compound & case & functional & remark & adiabatic electron affinity [eV] & anion vertical detachment energy [eV] \\
\hline
gaseous Se(NMe2)2 & name: bis(dimethylamido)selenium & B2GP-PLYP-D3(BJ)//ωB97X-D3(BJ) & not checked against measurements; the ion is at best metastable & 0.00 & 1.33 \\